Calculated properties

r2SCAN+U+rVV10 gives monoclinic VHBr4 in C2/c a magnetic moment of 0.33 μB/atom.
r2SCAN predicts that low-temperature Li3AsO4 has a m*_DOS (electrons) of 0.59 m₀, a N_C (300 K) of 1.1e+19 cm^-3, an energy separation to the next conduction band of 1.71 eV, a m_h of 4.7 m₀, a density of states effective mass of holes of 4.3 m₀ and an effective density of states in the valence band at 300 K of 2.3e+20 cm^-3.
r2SCAN + SOC gives Na3Sc2AlO6 in C2/m a spin-orbit-induced spin splitting in the valence band of 0.00 meV, a valence-band spin-splitting coefficient α of 0.00 eV Å, a conduction-electron spin splitting of 0.00 meV and a conduction-band spin-splitting coefficient α of 0.00 eV Å.
r2SCAN gives trigonal Ba3MgTe2O9 in P-3m1 a density of states at the Fermi level with spin-orbit coupling of 0.009 per eV per atom.